First-principles data

Within DFT-HSE06, Sn on Al's site in wurtzite AlN (space group P63mc) (charge 0, spin 1/2, about Cs symmetry, nucleus: Al with 4 N at 1.88 to 1.89 Å, 3.06 Å from the atom with the most spin, mean of 2 alike) (remark: this charge is never the stable one) is found to have a ²⁷Al nuclear quadrupole coupling constant (NQCC) of -2.11 MHz, a η_Q of 0.68, a N↑ − N↓ in the atom's Voronoi cell of 0.002 electrons, a net s-electron spin within the atom's projector augmented-wave sphere of -0.001 electrons and a spin-up minus spin-down p occupation in the atom's PAW sphere of -0.001 electrons. Within r2SCAN+rVV10, the band of the umbrella of CH3 bonded to O (2 modes per cell) at the reacting site after the step N-H* + Si(nPr)(OMe)3 → N-Si(nPr)(OMe)2* + MeOH on (0001) surface of β-Si3N4 bearing 6.0 NH2 and 6.0 NH per square nanometer (simulation cell of 1.5 nm²) (remark: such values missed their lab check in r2SCAN+rVV10; the product may have lower forms) is found to have a lowest harmonic frequency in the band of 1464 cm^-1 and a harmonic wave number of the uppermost mode in the band of 1470 cm^-1. Within DFT-HSE06, Al on Hf's site next to interstitial Li in monoclinic HfO2 (space group P21/c) (charge +1, spin 1/2, about C1 symmetry, nucleus: O with 3 Hf at 2.09 to 2.17 Å and 1 O at 2.17 Å, 2.17 Å from the atom with the most spin) is found to have an oxygen-17 hyperfine interaction tensor eigenvalue closest to zero of 1.26 MHz, an oxygen-17 hyperfine interaction tensor eigenvalue with the middle absolute value of 1.43 MHz, an oxygen-17 hyperfine interaction tensor eigenvalue farthest from zero of -218 MHz and a core correction A_1c to the ¹⁷O Fermi-contact hyperfine coupling of 62.6 MHz. La at the Σ3 (111)[1-10] symmetric tilt grain boundary in fcc Cu (substituting for Cu on the boundary plane, one solute atom per 0.66 nm²) was studied in DFT-r2SCAN (remark: this method missed its lab check), where its E_seg relative to a substitutional site in bulk Cu (negative if bound) equals 0.17 eV. Within HSE06 ΔSCF on r2SCAN+rVV10 geometries, a surface O atom (bonded to H and Ga, and to Ti of the adsorbate; 0.4 Å below the adsorbate-free surface's top heavy atom; one of 2 alike) beside the adsorbed product of the step O-H* + TiCl4 → O-TiCl3* + HCl on OH-terminated β-Ga2O3(010) with 5.8 terminal and 5.8 bridging hydroxyls per nm² (adsorption density 0.73 nm⁻²) (remark: its lab check passed, but had no case like this; the product may have lower forms) is found to have an O 1s core-level binding energy (CLBE, from the surface's pre-adsorption vacuum level, aligned to one measured peak) of 537.40 eV and an O 1s relative binding energy (substrate line set to zero) of 1.64 eV. Within DFT-HSE06, S migration by the vacancy mechanism in 3C-SiC (space group F-43m) (path: the lowest for long-range travel, on Si's site, paired with a vacancy of Si, charge 0) (remark: not checked against measurements) is found to have a lowest eigenvalue of the saddle-point elastic dipole tensor relative to the orientation-averaged ground state (positive for lattice expansion) of -10.8 eV, a middle eigenvalue of ΔP = P_saddle − ⟨P_ground state⟩, with ⟨ ⟩ the average over orientations (positive for lattice expansion) of 0.4 eV and a largest principal value of the saddle-point elastic dipole tensor relative to the orientationally averaged ground-state dipole tensor (positive for lattice expansion) of 16.3 eV. An O atom (bonded to 1 In and 2 Ga; 2.61 Å from the defect) at interstitial H (charge +1; as a hydroxyl; nearest metals In at 2.4 Å, Zn at 2.6 Å, In at 2.6 Å, In at 2.9 Å and Ga at 3.0 Å) in amorphous In-Ga-Zn oxide (In:Ga:Zn = 3:1:1) was studied in HSE06 on r2SCAN geometries (remark: such values missed their lab check; a learned potential made the glass), where its ¹⁷O quadrupole coupling constant (C_Q) equals 5.14 MHz. a single Ti adatom on bare C54-TiSi2(001) (adsorbate–surface reactions permitted) was studied in r2SCAN+rVV10 (remark: this method missed its lab check; may include a change of the surface itself; it reacts with the surface, and a lower structure may well be missing; the thin slab distorts; the surface is metastable, as it has a lower form), where its energy released on adsorbing a free atom from vacuum (positive if exothermic) equals 7.20 eV. A substrate-free layer, 0.68 nm thick, parallel to the (11-20) plane of elemental ruthenium (Ru) (space group P6_3/mmc) (slab of 5 atomic layers, ordered O adlayer (5 atoms/nm²) on the top surface) was studied in PBEsol on rescaled r2SCAN geometries (remark: functionals differ widely on its moments), where its electronic density of states D(E_F) per atom of the conducting material equals 1.40 states/(eV atom). Within DFT-r2SCAN, a regular Si-Si bond near the SiO2/Si0.5Ge0.5(001) interface with Si0.5Ge0.5 strained to Si (1.6 Å into the Si0.5Ge0.5 from interface 1, total charge 0, reaction: Si-Si + NH3 → Si-NH2 + H-Si) (remark: one path at one site in one model; an end point may not be fully relaxed; not checked against measurements) is found to have a TS energy referenced to the separated reactants, neutral site and gas-phase NH3 of 2.76 eV and a final-state energy, E_FS, with the bare neutral site and NH3 in the gas phase as the energy zero of 1.05 eV. A free-standing 1.08 nm thick (100) film of PtAl2 (space group Fm-3m) (7 atomic layers, both faces Al-terminated) was studied in RPBE on rescaled r2SCAN geometries (remark: not checked against measurements), where its energy per atom relative to the bulk crystal at 0 K (excess atoms referenced to Al metal) equals 0.252 eV per atom and its nominal-area surface energy γ (0 K, excess atoms at the chemical potential of bulk Al metal) equals 1.24 J/m2. Within r2SCAN+rVV10, the band of the O-H stretch of weakly hydrogen-bonded OH bonded to Hf and Si (one mode per cell) at the reacting site after the step B-O-H* + HfCl4 → B-O-HfCl3* + HCl (earlier: BCl3 binds at O-H and loses Cl as HCl, then H2O replaces the grafted group's Cl with OH, releasing HCl (twice)) on alpha-cristobalite SiO2 (101) surface carrying 4.9 × 10¹⁴ single silanols/cm² (simulation cell of 1.6 nm²) (remark: the product may have lower forms) is found to have a d_avg of the bonds involved in the stretching mode of 0.974 Å, a Cartesian interatomic force constant along the bond of 43.9 eV/Å² and a length of the H···Cl hydrogen bond of 2.35 Å. A Ga atom (with a share of the trapped electrons; neighbours O at 1.91, 1.91 and 1.93 Å; nearest metal Zn at 2.56 Å; 1.54 Å from the defect) at an O vacancy (charge 0; the missing O was bonded to 1 Ga and 2 Zn; nearest metals Ga at 1.5 Å, Zn at 1.7 Å, Zn at 2.2 Å, Zn at 3.1 Å and Zn at 3.2 Å) in amorphous mixed oxide of indium, gallium and zinc in the atomic proportions 1:1:4 was studied in HSE06 ΔSCF on r2SCAN geometries (remark: not checked against measurements; a learned potential made the glass), where its Ga 2p core-level binding energy shift relative to the Ga average in the defect-free film equals -0.31 eV. the aqueous oxidation of the Si-Sb bond of SiH2(OH)-SbH2 (a cluster model of antimony-doped silicon) by ClO⁻ (3 further explicit waters, etchant at 1 mol/L, one-step oxidation) was studied in ωB97M-V/C-PCM//B3LYP-D4 (remark: this method missed its lab check; the change with temperature is unreliable; only the oxidant's O transfer was searched, and its Cl transfer may be much faster), where its log₁₀(k_TST/s⁻¹) per bond (80 °C, [etchant] = 1 M) equals 5.7. Within r2SCAN+rVV10//rev-vdW-DF2, the reaction Rh(EtCp)(cod)* → Rh(cyclo[CCH2CH2CHCHCH2CH2CH])(EtCp)* + H* on Rh(211) precovered with 1.1 (EtCp) per nm² (1.78 nm² cell, cod: 1,5-cyclooctadiene) (remark: the same calculation in rev-vdW-DF2 missed its lab check on clean surfaces' barriers; DFT didn't follow the whole path; the slab's lower magnetic state isn't used) is found to have an E_a,app (from the gas-phase reactant) of -2.92 eV. Within DFT-r2SCAN, a Ga atom (neighbours O at 1.85, 1.88 and 1.89 Å; H at 1.56 Å; nearest metal Ga at 2.92 Å; 1.56 Å from the defect) at interstitial H (charge -1; as H on metal; nearest metals Ga at 1.6 Å, Ga at 2.6 Å, Ga at 2.7 Å, Ga at 2.8 Å and Zn at 2.9 Å) in amorphous Ga-Zn mixed oxide with a molar Ga-to-Zn ratio of 5:1 (remark: not checked against measurements; a learned potential made the glass; usually not the lowest form at this charge; without the cell's charged background, about 0.2 eV higher per unit of positive charge; with the core hole its sign may differ) is found to have a Ga 1s binding energy shift without final-state effects, relative to the Ga average in the defect-free film of 0.29 eV and a Ga 1s binding energy shift without final-state effects, relative to the same atom in the absence of the defect of 0.28 eV. Within r2SCAN with HSE06 band edges + a polaron self-interaction correction, Be on Zn's site in MgZnO2 (space group Pmc21) (an ordered alloy) (remark: the host's gap may be too narrow) is found to have a transition level ε(0/+) measured from the VBM of 0.45 eV and a donor ionization energy (0/+) of 3.41 eV. The reaction OH(surface) + 1/2 Br2(g) → Br(surface) + 1/2 O2(g) + 1/2 H2(g) on hydroxylated h-La2O3(0001) (rearranged, surface OH) after OH → Br substitution at 5.0 nm⁻² (cell area 1.20 nm²) was studied in r2SCAN+rVV10 (remark: not checked against measurements; a rebuilt layer, which a real surface needn't reach), where its mean differential reaction energy over the range from zero to this coverage equals 0.93 eV. Within rev-vdW-DF2, an ordered monolayer of the thiol C7H8S (R-SH → RS* + H*, R = benzyl, H* on a surface anion) on bare monoclinic ZrO2(-111) substrate (coverage 2.25 molecules nm⁻², 1 per surface cell) (remark: this kind of calculation missed its lab check; such tilts were far too large) is found to have an inclination of the molecular tails to the surface normal of 72 °. Within r2SCAN+rVV10 on rescaled PBEsol geometries, the solute Cu on the (111) surface of Al (space group Fm-3m) (unreconstructed, with the B step (close-packed, with a triangular microfacet), on the vicinal (332) surface with terraces 13.1 Å wide, one Cu per 8.5 Å of step, relative to Cu in place of a top-layer Al atom in the terrace's middle) (remark: not checked against measurements) is found to have a site energy of the solute embedded in the step edge in place of one aluminum atom of -0.15 eV, a site energy for substitution of a top-layer Al atom at the foot of the step of 0.08 eV, a site energy as a step-attached adatom (extra Al atom referenced to the bulk) of 0.14 eV and a site energy of the solute adsorbed on the terrace, with a bulk reservoir for the extra aluminum atom of 1.14 eV. An O atom (bonded to 2 In and 1 Ga; to 2 In and 2 Ga without the defect; 2.66 Å from the defect) at an O vacancy (charge +2; the missing O was bonded to 2 In and 2 Ga; nearest metals Ga at 2.0 Å, Ga at 2.1 Å, In at 2.4 Å, In at 2.5 Å and Ga at 3.2 Å) in amorphous In-Ga mixed oxide with a molar In-to-Ga ratio of 1:1 was studied in LAK on r2SCAN geometries (remark: such values missed their lab check; a learned potential made the glass), where its ¹⁷O quadrupole coupling constant (C_Q) equals 5.13 MHz. Within PBEsol (partly with r2SCAN force constants) + T-matrix and Boltzmann transport, interstitial P (P_{i}) in cubic aluminium arsenide (q = -1, defect density 1×10²⁰ cm⁻³, without phonon-carrier scattering) (remark: the same calculation in r2SCAN missed its lab check on dopants that give free carriers; the defect's scattering is probably a little low; from a small supercell, whose images affect the defect strongly) is found to have a κ_L reduction at 300 K of 65 % and an increase in thermal resistivity at 300 K of 27 m K/kW. Within PBEsol on r2SCAN geometries, vacancy-mediated Li diffusion in Al3Ni2 (space group P-3m1) (substitutional on the Ni site, paired with a Ni vacancy, chemical potentials limited by the elemental phases or spontaneous vacancy formation, competing compounds neglected) (remark: the same calculation in r2SCAN missed its lab check; the whole cell distorts, so it may depend on the cell's size; diffusion in real samples may be far faster) is found to have an E_a for diffusion, equilibrium c_v, Ni-rich of 4.49 eV and an E_a for diffusion, equilibrium c_v, Al-rich of 2.93 eV. S on the O site (S_{O}) in rutile tin(IV) oxide (space group P4_2/mnm) (electrically neutral) was studied in DFT-r2SCAN, where its S off-centering distance d_off equals 0.43 Å.